DFT results

* orthorhombic Zr₄CN₃ (space group No. 47): PET-OMat-S (machine-learned potential) formation energy -1.62 eV per atom
* monoclinic ordered HfS₁.₇₅Te₀.₂₅ (space group No. 6): DFT (LDA) (remark: doubtful: it includes the strain energy of another functional's geometry) formation energy -1.57 eV per atom
* tetragonal copper mercury indium telluride Cu₃Hg₂In₃Te₈ (space group No. 81): AM05 (remark: doubtful: it includes the strain energy of another functional's geometry) formation energy -0.17 eV per atom
* orthorhombic Mg₂HgZnTeSe₃ (space group No. 25): DFT (LDA) formation energy -0.73 eV per atom